Ti₂Te (space group I4/mmm, No. 139) by r2SCAN → lattice parameter a 3.536 angstrom, c-axis lattice parameter 8.755 angstrom, D_calc 6.776 g/cm³, nearest-neighbor distance averaged over all atoms 2.889 angstrom
Au₃VSe₄ (space group P4̄3m, No. 215) by PBEsol (remark: doubtful) → mean clamped-ion dielectric constant 10.42, direction-averaged n(0) 3.228